DFT results

Calculations on AgLaPdPtAl2 [P2/c] (2 + 2 superlattice) with r2SCAN yield an average distance between Pt and its 10 nearest neighbours of 2.872 angstrom and an average distance between Pd and its 10 nearest neighbours of 2.887 angstrom.